Sn₃Ga₅Ba₂ in P4̄m2 was studied in r2SCAN, where its ΔH_f equals -0.40 eV atom⁻¹.